DFT results

CH₃C adsorbed on Co/Si-terminated CoSi₂(110), 1.21 nm² cell
functional: RPBE//rev-vdW-DF2
remark: not checked against measurements; the surface itself rearranges
average formation energy per adsorbate at a coverage of 8.2 nm⁻², relative to gas-phase CH₄ and H₂: 2.77 eV
average formation energy per adsorbate at a coverage of 9.9 nm⁻², relative to gas-phase CH₄ and H₂: 3.06 eV

an adlayer of CN on Si-terminated HfSi(210) (axes b < c < a), 1.07 nm² cell
functional: rev-vdW-DF2
remark: not checked against measurements
average formation energy per adsorbate at a coverage of 0.9 nm⁻², relative to gas-phase CH₄, NH₃ and H₂: 1.80 eV
average formation energy per adsorbate at a coverage of 1.9 nm⁻², relative to gas-phase CH₄, NH₃ and H₂: 1.97 eV
average formation energy per adsorbate at a coverage of 3.7 nm⁻², relative to gas-phase CH₄, NH₃ and H₂: 2.01 eV
average formation energy per adsorbate at a coverage of 5.6 nm⁻², relative to gas-phase CH₄, NH₃ and H₂: 2.13 eV
average formation energy per adsorbate at a coverage of 13.1 nm⁻², relative to gas-phase CH₄, NH₃ and H₂: 3.25 eV

NH₂ adsorbed on Al/Sc-terminated Al₃Sc(111), 1.16 nm² cell
functional: rev-vdW-DF2
remark: not checked against measurements
average formation energy per adsorbate at a coverage of 0.9 nm⁻², relative to gas-phase NH₃ and H₂: -1.03 eV
average formation energy per adsorbate at a coverage of 3.4 nm⁻², relative to gas-phase NH₃ and H₂: -1.03 eV
average formation energy per adsorbate at a coverage of 5.2 nm⁻², relative to gas-phase NH₃ and H₂: -0.95 eV
average formation energy per adsorbate at a coverage of 6.9 nm⁻², relative to gas-phase NH₃ and H₂: -0.91 eV
average formation energy per adsorbate at a coverage of 8.6 nm⁻², relative to gas-phase NH₃ and H₂: -0.88 eV
average formation energy per adsorbate at a coverage of 10.3 nm⁻², relative to gas-phase NH₃ and H₂: -0.86 eV

NiAl(110) with a mixed Al/Ni surface termination, covered by an acac adlayer, 0.94 nm² cell, acac: acetylacetonate
functional: r²SCAN+rVV10//rev-vdW-DF2
remark: not checked against measurements
average formation energy per adsorbate at a coverage of 1.1 nm⁻², relative to gas-phase CH₄, H₂O and H₂: 4.61 eV
average formation energy per adsorbate at a coverage of 2.1 nm⁻², relative to gas-phase CH₄, H₂O and H₂: 4.58 eV
average formation energy per adsorbate at a coverage of 3.2 nm⁻², relative to gas-phase CH₄, H₂O and H₂: 4.75 eV
average formation energy per adsorbate at a coverage of 4.3 nm⁻², relative to gas-phase CH₄, H₂O and H₂: 5.06 eV

NH adlayer on Si-terminated NbSi₂(101̄2), 1.53 nm² cell
functional: rev-vdW-DF2
remark: not checked against measurements; the surface itself rearranges
average formation energy per adsorbate at a coverage of 2.0 nm⁻², relative to gas-phase NH₃ and H₂: -0.99 eV
average formation energy per adsorbate at a coverage of 3.9 nm⁻², relative to gas-phase NH₃ and H₂: -0.88 eV
average formation energy per adsorbate at a coverage of 5.9 nm⁻², relative to gas-phase NH₃ and H₂: -0.73 eV
average formation energy per adsorbate at a coverage of 7.8 nm⁻², relative to gas-phase NH₃ and H₂: -0.67 eV
average formation energy per adsorbate at a coverage of 9.8 nm⁻², relative to gas-phase NH₃ and H₂: -0.63 eV
average formation energy per adsorbate at a coverage of 13.7 nm⁻², relative to gas-phase NH₃ and H₂: -0.52 eV

atomic fluorine overlayer on the ruthenium (0001) surface, 1.02 nm² cell
functional: rev-vdW-DF2
remark: at best metastable in rev-vdW-DF2; a forced packing, past saturation
E_form per adsorbate (mean, 21.6 nm⁻², F₂(g) reference): -1.91 eV

an adlayer of atomic C on Ru/Si-terminated CsCl-type RuSi(110), 0.97 nm² cell
functional: rev-vdW-DF2
remark: not checked against measurements; the surface itself rearranges
average formation energy per adsorbate at a coverage of 5.1 nm⁻², relative to gas-phase CH₄ and H₂: 2.52 eV
average formation energy per adsorbate at a coverage of 13.4 nm⁻², relative to gas-phase CH₄ and H₂: 2.65 eV

an adlayer of TiCp on N/Ti-terminated TiN(100), 1.07 nm² cell
functional: r²SCAN+rVV10//rev-vdW-DF2
remark: not checked against measurements
average formation energy per adsorbate with respect to solid Ti, CH₄ gas and H₂ gas, 0.9 adsorbates/nm²: 5.63 eV
average formation energy per adsorbate with respect to solid Ti, CH₄ gas and H₂ gas, 5.6 adsorbates/nm²: 5.70 eV

adsorbed layer of O atoms on Al-terminated Al₃Ta(110), 1.4 nm² cell
functional: rev-vdW-DF2
remark: not checked against measurements; the surface itself rearranges; lies above a mixture of thinner and denser layers in rev-vdW-DF2; may be far too high, as forms that rebuild the surface were set aside
E_form per adsorbate (mean, 17.2 nm⁻², O₂(g) reference): -4.15 eV

an adlayer of Al(CH3) on Ni(111), 0.85 nm² cell
functional: r²SCAN+rVV10//rev-vdW-DF2
remark: not checked against measurements
average formation energy per adsorbate with respect to solid Al, CH₄ gas and H₂ gas, 1.2 adsorbates/nm²: -0.79 eV
average formation energy per adsorbate with respect to solid Al, CH₄ gas and H₂ gas, 3.5 adsorbates/nm²: -0.90 eV
average formation energy per adsorbate with respect to solid Al, CH₄ gas and H₂ gas, 4.7 adsorbates/nm²: -0.92 eV
average formation energy per adsorbate with respect to solid Al, CH₄ gas and H₂ gas, 5.9 adsorbates/nm²: -0.95 eV
average formation energy per adsorbate with respect to solid Al, CH₄ gas and H₂ gas, 7.1 adsorbates/nm²: -0.96 eV
average formation energy per adsorbate with respect to solid Al, CH₄ gas and H₂ gas, 8.3 adsorbates/nm²: -0.91 eV

SiF* on Si-terminated tetragonal WSi₂(112), 1.24 nm² cell
functional: r²SCAN+rVV10//rev-vdW-DF2
remark: not checked against measurements; the surface itself rearranges; lies above a mixture of thinner and denser layers in rev-vdW-DF2
average formation energy per adsorbate at a coverage of 3.2 nm⁻², relative to gas-phase HF, SiH₄ and H₂: -1.41 eV

Si-terminated C49-TiSi₂(021) (unit cell with a < c < b) with an adsorbed layer of N(CH₃)₂, 1.36 nm² cell
functional: rev-vdW-DF2
remark: not checked against measurements; the surface itself rearranges; may be far too high, as forms that rebuild the surface were set aside
average formation energy per adsorbate at a coverage of 6.6 nm⁻², relative to gas-phase CH₄, NH₃ and H₂: 1.87 eV
average formation energy per adsorbate at a coverage of 7.4 nm⁻², relative to gas-phase CH₄, NH₃ and H₂: 2.23 eV

layer of adsorbed CN on N-terminated ε-TaN(101̄1), 1.12 nm² cell
functional: optB88-vdW//rev-vdW-DF2
remark: not checked against measurements; lies above a mixture of thinner and denser layers in rev-vdW-DF2
average formation energy per adsorbate at a coverage of 8.9 nm⁻², relative to gas-phase CH₄, NH₃ and H₂: 2.10 eV

SiCl adlayer on the Si-terminated IrSi(011) surface (axes b < a < c), 1.57 nm² cell
functional: optB88-vdW//rev-vdW-DF2
remark: not checked against measurements; the surface itself rearranges; at best metastable in rev-vdW-DF2
average formation energy per adsorbate at a coverage of 10.8 nm⁻², relative to gas-phase SiH₄, HCl and H₂: -1.20 eV

NH₂ adlayer on Si-terminated Mo₃Si(110), 1.35 nm² cell
functional: rev-vdW-DF2
remark: not checked against measurements
average formation energy per adsorbate at a coverage of 0.7 nm⁻², relative to gas-phase NH₃ and H₂: -0.87 eV
average formation energy per adsorbate at a coverage of 3.0 nm⁻², relative to gas-phase NH₃ and H₂: -0.85 eV
average formation energy per adsorbate at a coverage of 4.4 nm⁻², relative to gas-phase NH₃ and H₂: -0.78 eV
average formation energy per adsorbate at a coverage of 5.9 nm⁻², relative to gas-phase NH₃ and H₂: -0.73 eV
average formation energy per adsorbate at a coverage of 8.9 nm⁻², relative to gas-phase NH₃ and H₂: -0.57 eV
average formation energy per adsorbate at a coverage of 10.3 nm⁻², relative to gas-phase NH₃ and H₂: -0.47 eV

adlayer of nitrogen atoms on the Ni/Si-terminated NiSi(010) slab (bulk lattice parameters b < a < c), 1.16 nm² cell
functional: RPBE//rev-vdW-DF2
remark: not checked against measurements; the surface itself rearranges
E_form per adsorbate (mean, 8.7 nm⁻², N₂(g) reference): -0.32 eV
E_form per adsorbate (mean, 10.4 nm⁻², N₂(g) reference): -0.15 eV
E_form per adsorbate (mean, 12.1 nm⁻², N₂(g) reference): -0.06 eV
E_form per adsorbate (mean, 13.9 nm⁻², N₂(g) reference): 0.07 eV